First-principles data

GaAl3BAs5 [R3m] (-2.25% biaxial strain in the (0001) plane) was studied in GGA-PBEsol, where its mean atomic volume equals 20 Å³ per atom.
Within GGA-PBEsol, FePtNi₁₀ intermetallic [No. 12] (-0.8% axial strain in the [010] direction) is found to have a min. optical phonon freq. at Γ (imag. as negative) of 113.5 cm⁻¹.
CuGa₃P₂Se₂ [No. 115] was studied in SG4, where its hole eff. mass (directional harmonic avg.) equals 0.209 m₀, its VRH shear modulus G equals 38.09 GPa, its Hill-averaged Young's modulus equals 98.26 GPa, its elastic stiffness coefficient c11 equals 137.9 GPa and its elastic stiffness coefficient c12 equals 35.09 GPa.
Within GGA-PBEsol, Mn₂GeS₄ [No. 121] (remark: without LO-TO splitting) is found to have a highest Γ-point phonon frequency of 359 cm⁻¹.